Task: estimate the r2SCAN result for the recoil ejection of H from the surface of m-HfO<sub>2</sub>(-111) + 0.8 HBr nm⁻² (added to the bare surface) (hydrogen at a depth of 0.39 Å from the slab's highest atom, attached through 1 H–O bond, recoiling perpendicularly outward, 0 K, 1.31 nm² cell) (remark: on a coarse k-mesh that may miss the band edges).
Answer: calculated bandgap (E<sub>g</sub>) of the slab model before recoil momentum is imparted 4.41 eV